Crystal & Symmetry & System & Functional & Remark & Isotropic ¹⁷O hyperfine coupling a [MHz] & Axial ¹⁷O hyperfine coupling b (A∥ = a + 2b) [MHz] & Net spin on the atom (in its Voronoi cell) [electrons] \\
\hline
monoclinic HfO2 & P2_1/c & defect pair of S replacing O and S replacing O, charge +1, spin 1/2, on the O site with 3 Hf at a mean 2.08 Å and the O site with 3 Hf at a mean 2.08 Å, about C1 symmetry, nucleus: O with 4 Hf at 2.17 to 2.24 Å, 2.78 Å from the atom with the most spin & DD-PBE0 on HSE06 geometries & this charge is never the stable one & -18.6 & -5.17 & 0.036 \\
corundum (Al2O3) & - & defect pair of Si replacing Al and Si replacing Al, charge +1, spin 1/2, about C1 symmetry, nucleus: O with 1 Si at 1.70 Å and 2 Al at 1.85 to 1.96 Å, 2.45 Å from the atom with the most spin & PBEsol on HSE06 geometries & this charge is never the stable one & -111 & -9.29 & 0.083 \\